## amorphous Ga-Zn oxide (Ga:Zn = 5:1), Ga atom (bonded to 4 O; 3.02 Å from the defect) at an O vacancy with one H 2.2 Å away (charge -1; as H on metal; the missing O was bonded to 2 Ga and 1 Zn; the metals nearest to the vacant site are Ga at 1.4 Å, Ga at 1.6 Å, Zn at 2.4 Å, Ga at 2.7 Å and Zn at 3.1 Å)
LAK on r2SCAN geometries results
remark: such values missed their lab check; a learned potential made the glass; metals trap two of the electrons
C_Q(⁷¹Ga): -6.4 MHz

## anatase TiO₂(001) hydroxylated to 4.7 terminal OH groups/nm², surface Ti atom (bonded to 5 O, and to O of the adsorbate; 1.6 Å below the adsorbate-free surface's top heavy atom) beside intact adsorbed H2O2, areal coverage of 0.78 per square nanometer
PBEsol ΔSCF on r2SCAN+rVV10 geometries results
remark: the real surface's full reconstruction is left out; less sure for a transition metal in a compound
Ti 2p3/2 chemical shift referenced to the substrate's own Ti 2p3/2 line: 0.01 eV

## glassy Na₂Si₂O₅, one N2 molecule, at one cell's bottleneck, in a ring of 2 Na, 3 Si and 5 O atoms, centred 1.27 Å from the nearest atom of the undisturbed glass, closest contact N to Na 2.46 Å
PBE0-D3(BJ) on r2SCAN+rVV10 geometries results
remark: not checked against measurements; a learned potential made the glass; bonds of the glass change; a lower path may be missing
activation energy of permeability (peak of the lowest-barrier path across the glass, gas-phase reference): 1.59 eV
diffusion activation energy ED (maximum along the most favourable pathway through the glass, measured from the most stable site): 1.27 eV

## fluorinated wurtzite ZnO(10-10) with 11.9 F/nm², ligand transfer F* + TaCl5 → Cl* + TaFCl4, which hands Cl to a top Zn atom (originally bonded to 4 F and 1 O), surface unit cell of 1.34 nm²
RPBE//r2SCAN+rVV10 results
remark: not checked against measurements; the surface is metastable, as it has a lower form
energy of the most stable bound configuration located relative to reactants at infinite separation: -0.69 eV
energy of the separated products relative to the most strongly bound state found: -0.03 eV

## SiO₂/Si(001) interface with a nearby oxygen vacancy, 1.1 Å from interface 1 on the amorphous SiO₂ side
DFT-r2SCAN results
remark: one site in one model; one charge is only metastable; the same calculation in HSE06 missed its lab check
(+2/0) charge transition level above the Si VBM: -0.89 eV
(+1/0) charge transition level above the Si VBM: -2.05 eV

## vacant O site near the interface of orthorhombic-phase HfO₂(100) on amorphous SiO₂, depth 1.8 Å in o-HfO₂ (from interface 1), 3-fold Hf-coordinated site
DFT-HSE06 results
remark: one site in one model; a metastable level; this method missed its lab check
vertical -1→-2 CTL above the VBM of o-HfO₂: 5.71 eV
E_rel (q: -1 → -2, after the vertical transition): 0.93 eV
vertical -2→-1 CTL above the VBM of o-HfO₂: 3.82 eV
E_rel (q: -2 → -1, after the vertical transition): 0.95 eV
ΔQ = (Σ mi ΔR_i²)^½ between charge states -1 and -2: 3.6 amu^½ Å

## amorphous In-Ga oxide (In:Ga = 1:5), O atom (neighbours Ga at 1.86 Å (which has 4 O), Ga at 1.91 Å (4 O), Ga at 2.03 Å (4 O); 1.69 Å from the defect) at an O vacancy (charge +2; the missing O was bonded to 3 Ga; nearest metals Ga at 2.2 Å, Ga at 2.3 Å, Ga at 2.3 Å, Ga at 3.4 Å and In at 3.4 Å)
r2SCAN ΔSCF results
remark: not checked against measurements; a learned potential made the glass; without the cell's charged background, about 0.2 eV higher per unit of positive charge
O 1s core-level shift (CLS) from the mean O binding energy in the pristine film: 0.80 eV

## InP(111)A-2×2, otherwise clean, reaction AsH2C(CH3)3(g) + CH3* → AsHC(CH3)3* + CH4(g) (exchange with a surface group; the molecule's H atom bonds to the surface group's C atom, and the rest of the molecule stays on the surface) at a surface In atom, P-H at a neighbouring site, 1.80 nm² periodic surface cell
transition-state theory on ωB97M-V//r2SCAN+rVV10 results
remark: not checked against measurements
base-10 logarithm of the rate constant (s⁻¹) at 400 °C, with the adsorbed state as the initial state: 4.0
base-10 logarithm of the rate constant (s⁻¹) at 550 °C, with the adsorbed state as the initial state: 5.5
base-10 logarithm of the rate constant (s⁻¹) at 700 °C, with the adsorbed state as the initial state: 6.5